Q: What does r²SCAN give for a Ga atom (bonded to 5 O; 3.29 Å from the defect) at an O vacancy (charge 0; the missing O was bonded to 2 In and 1 Zn; nearest metals In at 1.8 Å, Zn at 2.2 Å, In at 2.5 Å, Ga at 3.3 Å and In at 3.6 Å) in amorphous InGaZnO4 of low density (4.75 g/cm³) (remark: not checked against measurements; a learned potential made the glass; includes a lasting rearrangement of the glass; with the core hole its sign may differ)?
A: The Ga 1s XPS binding energy shift (initial-state approximation) referenced to the mean of all Ga sites in the defect-free film is 0.30 eV and the defect-induced initial-state shift in the Ga 1s binding energy of the same atom is 0.16 eV.

Task: estimate the r²SCAN result for a Ga atom (with a share of the trapped electrons; neighbours O at 1.85, 1.93 and 1.99 Å; nearest metal Ga at 2.47 Å; 1.46 Å from the defect) at an O vacancy holding one H (charge -1; as H on metal; the missing O was bonded to 4 Ga; nearest metals Ga at 1.2 Å, Ga at 1.5 Å, Ga at 3.2 Å, Ga at 3.4 Å and Ga at 3.4 Å) in amorphous Ga2O3 (remark: not checked against measurements; a learned potential made the glass; metals trap two of the electrons, and in HSE06 such forms are almost never as stable as charge +1; without the cell's charged background, about 0.2 eV higher per unit of positive charge; with the core hole its sign may differ).
Answer: Ga 1s XPS binding energy shift (initial-state approximation) referenced to the mean of all Ga sites in the defect-free film 0.29 eV and defect-induced initial-state shift in the Ga 1s binding energy of the same atom 0.56 eV

Q: What does r²SCAN give for a Ga atom (bonded to 4 O; 2.52 Å from the defect) at interstitial H (charge -1; as a hydroxyl; nearest metals Ga at 2.5 Å, Ga at 2.5 Å, Zn at 2.9 Å, Ga at 3.0 Å and Ga at 3.2 Å) in amorphous Ga-Zn mixed oxide with a molar Ga-to-Zn ratio of 2:1 (remark: not checked against measurements; a learned potential made the glass; metals trap two of the electrons, and in HSE06 such forms are almost never as stable as charge +1; includes a lasting rearrangement of the glass; without the cell's charged background, about 0.2 eV higher per unit of positive charge; with the core hole its sign may differ)?
A: The Ga 1s XPS binding energy shift (initial-state approximation) referenced to the mean of all Ga sites in the defect-free film is 0.04 eV and the defect-induced initial-state shift in the Ga 1s binding energy of the same atom is 0.05 eV.

Q: What does r²SCAN give for a Ga atom (bonded to 5 O; to 4 O without the defect; 3.65 Å from the defect) at an O vacancy (charge +2; the missing O was bonded to 1 In and 2 Ga; nearest metals Ga at 2.0 Å, In at 2.1 Å, Ga at 2.3 Å, Zn at 2.7 Å and In at 3.4 Å) in a-InGaZnO (In:Ga:Zn = 3:1:1) (remark: not checked against measurements; a learned potential made the glass; without the cell's charged background, about 0.2 eV higher per unit of positive charge; with the core hole its sign may differ)?
A: The Ga 1s XPS binding energy shift (initial-state approximation) referenced to the mean of all Ga sites in the defect-free film is 0.48 eV and the defect-induced initial-state shift in the Ga 1s binding energy of the same atom is 0.01 eV.